First-principles data

When monoclinic Sc3YSe6 (P2_1/m) is calculated with HSE06 hybrid DFT, the calculated direct gap Eg^dir is 1.17 eV and the calculated band gap with SOC is 1.11 eV.

When LaRhCuSn2 (P21/m) is calculated with r2SCAN meta-GGA, the average volume of lanthanum atoms by Bader partitioning is 23.1 Å³, the average volume of rhodium atoms by Bader partitioning is 23.0 Å³, the average volume of copper atoms by Bader partitioning is 17.1 Å³ and the average volume of tin atoms by Bader partitioning is 22.9 Å³.

We ran r2SCAN+U on LaMnF5 (C2/c) and found that its single-crystal elastic constant C11 is 166 GPa, its single-crystal elastic constant C12 is 35.8 GPa, its single-crystal elastic constant C13 is 62.2 GPa, its single-crystal elastic constant C22 is 117 GPa, its single-crystal elastic constant C23 is 62.0 GPa and its single-crystal elastic constant C33 is 107 GPa.

When monoclinic Sc(HPO4)(H2PO4)·H2O (P2_1/c) is calculated with r2SCAN meta-GGA, the E above hull is 14 meV atom⁻¹, the atomization energy per atom is 4.88 eV/atom and the calculated density is 2.41 g/cm³.

When monoclinic C7H12O6 (P2_1) is calculated with r2SCAN with spin–orbit coupling, the magnitude of the valence-band spin splitting is 0.00 meV and the conduction-electron spin splitting is 0.00 meV.

We ran r2SCAN meta-GGA on tetragonal ZnAgLaSr (P4mm) and found that its Zn NQCC (absolute value) is 1.11 MHz and its max. NQR freq. (Zn) is 0.332 MHz.

We ran HSE06 hybrid DFT on tetragonal VSn3Ba4O12 (I4/mmm) and found that its calculated Eg is 2.9 eV.

When tetragonal Au2Pd2Fe (I4/mmm) is calculated with r2SCAN meta-GGA, the intensity reflection coefficient at 450 nm is 57 %, the intensity reflection coefficient at 550 nm is 60 %, the intensity reflection coefficient at 633 nm is 67 % and the intensity reflection coefficient at 650 nm is 68 %.